The (100) surface plane of KMoPO5Cl [P4/nmm] (film 6.4 angstroms in thickness) was studied in rMS-RPBEl (remark: doubtful: it includes the strain energy of another functional's geometry), where its surface energy per unit area equals 0.07 J m⁻².

Within DFT (r2SCAN), the (001) surface of BaCuGa2 [Cmcm] (14.2 Å film) is found to have a surface energy per unit area of 0.85 J m⁻².

Within DFT (r2SCAN), the (110) surface plane of AuCu2 [I4/mmm] (film 8.6 angstroms in thickness) is found to have a surface energy per unit area of 1.21 J m⁻².

Within MEAM (force field), the (101) surface plane of VNi [P4/nmm] (film 10.3 angstroms in thickness) is found to have a surface energy per unit area of 2.40 J m⁻².

Within MACE-MPA-0 (machine-learned potential), the (010) surface plane of barium orthosilicate [P2_1/m] (film 14.2 angstroms in thickness) is found to have a surface energy per unit area of 0.61 J m⁻².

Within DFT (r2SCAN), the (101) surface of PtCuGa4 [P4/mmm] (6.7 Å film) is found to have a surface energy per unit area of 0.95 J m⁻².

Within DFT (r2SCAN), the (10-10) surface of MoPd5 [P-62m] (4.1 Å film) is found to have a surface energy per unit area of 1.98 J m⁻².

The (110) surface plane of Sc3CP [Cmcm] (film 13.3 angstroms in thickness) was studied in hybrid DFT (HSE06) (remark: doubtful: it includes the strain energy of another functional's geometry), where its surface energy per unit area equals 1.73 J m⁻².

The (010) surface of Ru3Pt2Ni [Cm] (5.4 Å film) was studied in DFT (r2SCAN) (remark: doubtful), where its surface energy per unit area equals 2.62 J m⁻².

The (001) surface plane of hafnium(IV) nitride [C2/m] (film 16.2 angstroms in thickness) was studied in r²SCAN+rVV10, where its surface energy per unit area equals 1.70 J m⁻².

The (10-11) surface plane of lutetium oxide [R-3c] (film 9.2 angstroms in thickness) was studied in HSE03 (remark: doubtful: it includes the strain energy of another functional's geometry), where its surface energy per unit area equals 1.83 J m⁻².

Within mBEEF, the (10-11) surface plane of AlB2-type vanadium diboride (film 7.8 angstroms in thickness) (remark: doubtful: it includes the strain energy of another functional's geometry) is found to have a surface energy per unit area of 2.19 J m⁻².

The (11-20) surface plane of CaAuAs [P-6m2] (film 15.2 angstroms in thickness) was studied in DFT-PBEsol, where its surface energy per unit area equals 0.89 J m⁻².

The (11-20) surface of Ag3Cu2Al3 [P3m1] (5.7 Å film) was studied in DFT-PBEsol, where its surface energy per unit area equals 1.10 J m⁻².

The (10-10) surface plane of Rh3Cu [R-3m] (film 7.7 angstroms in thickness) was studied in BEEF-vdW (remark: doubtful: it includes the strain energy of another functional's geometry), where its surface energy per unit area equals 2.16 J m⁻².

The (101) surface plane of PtTe [P4_2/mmc] (film 3.4 angstroms in thickness) was studied in hybrid DFT (HSE06) (remark: doubtful: it includes the strain energy of another functional's geometry), where its surface energy per unit area equals 0.78 J m⁻².

The (100) surface of Au4In2SnSb [I4/mmm] (8.4 Å film) was studied in DFT-PBEsol, where its surface energy per unit area equals 0.49 J m⁻².

Within hybrid DFT (HSE06), the (100) surface plane of MgPt2Al [I4/mmm] (film 4.1 angstroms in thickness) (remark: doubtful: it includes the strain energy of another functional's geometry) is found to have a surface energy per unit area of 1.43 J m⁻².

Within DFT (r2SCAN), the (10-10) surface plane of Y4Zn3Sn [R-3m] (film 4.4 angstroms in thickness) is found to have a surface energy per unit area of 1.15 J m⁻².

The (010) surface of LiFeAl2O6 [C2/m] (16.8 Å film) was studied in r²SCAN+rVV10 (remark: not the ground state; doubtful: it includes the strain energy of another functional's geometry), where its surface energy per unit area equals 1.68 J m⁻².

Within DFT (r2SCAN), the (101) surface plane of Rh2Pt3 [I4/mmm] (film 8.1 angstroms in thickness) is found to have a surface energy per unit area of 2.26 J m⁻².

Within DFT (r2SCAN), the (110) surface plane of Ba4Mg5La [P4/mmm] (film 5.9 angstroms in thickness) is found to have a surface energy per unit area of 0.47 J m⁻².

Within vdW-DF-cx, the (110) surface plane of MgZrIrAl [F-43m] (film 4.5 angstroms in thickness) (remark: doubtful: it includes the strain energy of another functional's geometry) is found to have a surface energy per unit area of 1.78 J m⁻².

Within rev-vdW-DF2, the (10-10) surface plane of Mg2Ir3Sb [P-3m1] (film 7.7 angstroms in thickness) (remark: doubtful: it includes the strain energy of another functional's geometry) is found to have a surface energy per unit area of 1.71 J m⁻².